{"compound": "defect chalcopyrite ZnGa2Se4(102) surface", "space_group": "I-4", "method": "r²SCAN", "E_surf [J m⁻²]": 0.53}
{"compound": "MoAgAsS(01-12) surface", "space_group": "P3m1", "method": "r²SCAN+rVV10", "remark": "may be polar", "E_surf [J m⁻²]": 1.24}
{"compound": "Fe4Be3Si(103) surface", "space_group": "I4/mcm", "method": "PBEsol", "E_surf [J m⁻²]": 2.83}
{"compound": "K2Na4PI3(01-13) surface", "space_group": "P-3m1", "method": "r²SCAN", "E_surf [J m⁻²]": 0.20}
{"compound": "RaZrO3(110) surface", "space_group": "Pm-3m", "method": "r²SCAN", "E_surf [J m⁻²]": 1.36}
{"compound": "hollandite-type MnO2(130) surface", "method": "r²SCAN+U", "E_surf [J m⁻²]": 1.12}
{"compound": "BaGeAs2(211) surface", "space_group": "I-42d", "method": "r²SCAN", "remark": "may be polar", "E_surf [J m⁻²]": 0.57}
{"compound": "Au3AsSe4(101) surface", "space_group": "I-42m", "method": "r²SCAN+D4", "E_surf [J m⁻²]": 0.08}
{"compound": "Ti5TaC5(010) surface", "space_group": "C2/m", "method": "r²SCAN", "E_surf [J m⁻²]": 1.78}
{"compound": "MgAlH5", "space_group": "P21/c", "system": "(10-2) surface", "method": "r²SCAN", "E_surf [J m⁻²]": 0.44}
{"compound": "AgSbTeO6", "space_group": "P-31c", "system": "(0001) surface", "method": "r²SCAN", "E_surf [J m⁻²]": 0.35}
{"compound": "SmCo2Be2(112) surface", "space_group": "I4/mmm", "method": "r²SCAN", "E_surf [J m⁻²]": 1.62}